Simulation summary

Compound & Space group & Theory & Gap slope with pressure [meV/GPa] & Computed gap slope with log volume [eV] & Computed least direct gap slope with log volume [eV] & Hydrostatic bulk modulus [GPa] \\
\hline
Ba2Sc2O5 & C2/c & DFT (r2SCAN) & 11.3 & -0.66 & -1.51 & 58.8 \\